First-principles data

Task: estimate the r²SCAN+rVV10 result for K4Mg3H10 in I4/mmm, no. 139.
Answer: bulk modulus K 32 GPa

Task: estimate the r2SCAN result for Si2BP in R3m.
Answer: bulk modulus K 112 GPa

Q: What does r2SCAN give for Ho4AsS3 in Pm-3m, no. 221?
A: The bulk modulus K is 101 GPa.

Task: estimate the r2SCAN result for Ti5Ga3O in P63/mcm, no. 193.
Answer: bulk modulus K 144 GPa